Calculated properties

In the lab, BeSe (F-43m) shows a cohesive energy of 725 kJ/mol (heats of formation). According to diffusion Monte Carlo on cohesion (with LDA's fixed nodes), zinc-blende BeSe [F-43m, No. 216] has a DMC cohesive energy of 3.95 eV/atom.